First-principles data

crystal, symmetry, theory, remark, heat of formation [eV atom⁻¹]
hexagonal Ni2Mo, P6_3/mmc, LDA, doubtful: it includes the strain energy of another functional's geometry, 0.0
rhombohedral Ca3SeO6, R-3, SCAN+rVV10, -, -2.5
orthorhombic La2Lu2SiGeO, Cmmm, r2SCAN+rVV10, -, -1.6
Ba2AuN, R3m, r2SCAN+D3(BJ), doubtful: it includes the strain energy of another functional's geometry, -0.7
tetragonal RhTi4Al5, P4/mmm, GGA-PBEsol, -, -0.5
triclinic AgFeClBr3, P1, BLYP, doubtful: it includes the strain energy of another functional's geometry, -0.8
monoclinic Y4H11F, Cm, GGA-PBEsol, -, -0.9
triclinic C20H8F2Mn2O8S2, P-1, r²SCAN, doubtful: it includes the strain energy of another functional's geometry, -0.5